Computed values

At the TM level, the strontium zinc phosphide SrZn2P2 [I4/mmm, tetragonal] shows a formation energy per atom of -0.6 eV/atom.

According to r2SCAN+SOC, Cs2PtF4Cl2 [I4/mmm, tetragonal] has a formation energy per atom of -2.1 eV/atom.

According to DFT (PBEsol), the silver palladium tin antimonide Ag2Pd2SnSb [P4mm, tetragonal] has a formation energy per atom of -0.2 eV/atom.

According to HSE06 hybrid DFT, the Nb-Mo-W compound Nb6MoW5 [Imm2, orthorhombic] has a formation energy per atom of -0.1 eV/atom.